* Al2Fe5 [R-3m]: PET-OMat-S (machine-learned potential) (remark: without LO-TO splitting) highest zone-center phonon frequency 372 cm⁻¹
* MnCrV2 [P4/mmm]: r2SCAN lattice constant a 4.067 Å, lattice constant c 2.872 Å
* Sn3Sb2Se6 [P-31m], Al_Sn (site 2 of 2), 1 in 9: vdW-DF-cx (remark: doubtful) density of states within about 0.4 eV of the Fermi level 0.253 states/eV per atom
* SnGe3SeSTe2 [Pm]: HSE06 (remark: doubtful: the k-points may have missed a band edge, or a crossing of bands) computed band gap 0.54 eV
* PtLa4SeS2 [P2/m], Br_S (site 1 of 2), 1 in 8: r²SCAN+SOC (remark: doubtful: it includes the strain energy of another functional's geometry) substitution energy 1.53 eV
* Zn2Cd2S3Se [Fmm2], Cu_Zn, 25% Cu: PBEsol+DMFT largest lasting moment of a d shell in the paramagnet 0.009 μB, largest instantaneous moment of a d shell 0.224 μB
* AgPt5 [Cmmm]: PET-OMAD-S (machine-learned potential) formation energy 0.02 eV per atom
* Hg3Eu [P63/mmc]: PET-OMat-S (machine-learned potential) (remark: not the ground state) shear modulus (Hill average) 3.69 GPa, Young's modulus (Hill average) 10.68 GPa, elastic constant C11 39.29 GPa, elastic constant C12 36.59 GPa, elastic constant C13 26.26 GPa, elastic constant C33 47.31 GPa
* Ga3MnBa [P4/mmm], Zn_Ga, 1 in 18: PBEsol (remark: doubtful) net spin moment of the cell 0.000 μB, largest spin moment on one atom 0.903 μB
* Zn3Hg3S4Se2 [Pmm2]: r2SCAN lattice constant a 4.014 Å, lattice constant b 4.032 Å, lattice constant c 17.52 Å
* MoV2Si [P42/mmc], Cr_V, 1 in 16: SOGGA (remark: doubtful: the average over energy may be far from the value at the Fermi level itself, and can even change the other way) density of states within about 0.4 eV of the Fermi level 0.719 states/eV per atom
* SnNb2Ti [P42/mmc], Zr_Nb, 1 in 16: HSE06 substitution energy 0.03 eV
* SrSnGeO5 [C2/c], Si substituting for Sn, 1 in 4: RS-DDH+SOC computed widest gap near the Fermi level 5.369 eV, computed gap between filled and empty levels 5.369 eV
* Cu2Pd6B [Fm-3m], Li_Pd, 1 in 24: LDA (remark: doubtful) density of states within about 0.4 eV of the Fermi level 0.531 states/eV per atom
* ZnNbSc2 [P4/mmm]: r2SCAN volume 19.5 Å³ per atom
* BiSbTe3 [Pmn21], isolated sheet, 1 layer: vdW-DF-cx electron affinity 4.27 eV
* Ga3CuBa2Ge4 [P-4m2], neutral H_i, 30-atom cell, from the pure elements: r2SCAN formation energy 0.17 eV
* Bi2InTe4 [R-3m], neutral Te_In, 28-atom cell: rVV10 density of states within about 0.4 eV of the Fermi level 0.393 states/eV per atom
* ScAgH4Cr2O10 [P-1], neutral v_O (site 3 of 5), 36-atom cell: N12-SX (remark: doubtful: differences from other cells or methods may come from unequal k-meshes, smearings or other settings) largest spin moment on one atom 0.881 μB
* (10-10)-oriented Sn2Al3ZnCa3 surface [P-62m], 18.8 Å film: r2SCAN work function 3.15 eV
* Na3KH4S4 [P1]: DD-r²SCANH computed band gap 6.01 eV
* BaCaZnS3 [Cmcm]: HSEsol computed widest gap near the Fermi level 3.032 eV, computed gap between filled and empty levels 3.032 eV
* (100)-oriented BiMgCa surface [I4/mmm], 6.8 Å film: r2SCAN work function 3.60 eV
* rutile RuO2, N_O, 1 in 16: r2SCAN density of states within about 0.4 eV of the Fermi level 0.594 states/eV per atom
* VIn2ZnO6 [P1], Se_O (site 3 of 6), 1 in 18: r2SCAN computed gap between filled and empty levels 0.626 eV
* K2Na2SeTe [P4mm], Ag substituting for Na, 1 in 8: HSE06 lattice constant a 4.871 Å, lattice constant c 7.986 Å, mean distance from the doped site to its 4 nearest neighbours 2.944 Å, change in volume per atom -1.682 %
* Ca2RuRhO6 [C2/m]: BEEF-vdW (remark: doubtful: it includes the strain energy of another functional's geometry) formation energy -1.79 eV per atom
* TaTiCN [R3m], neutral B_i, 28-atom cell, from the pure elements: r2SCAN formation energy 3.85 eV
* tetragonal TiPbO3, Ce_Ti, 1 in 8: r2SCAN computed widest gap near the Fermi level 1.552 eV, computed gap between filled and empty levels 1.552 eV
* Ga4P2AsSb [P-4m2], neutral As_Ga (next to 2 P and 2 Sb), 32-atom cell: r2SCAN mean outward shift of the defect site's first shell of neighbours 0.121 Å, largest shift of a host atom 0.175 Å
* (001)-oriented Ba2PN3 surface [P-1], 18.8 Å film: LDA electron affinity 1.24 eV
* SrB2C2 [I4/mcm]: r²SCAN+rVV10 hole mass (harmonic mean over directions) 0.521 m_e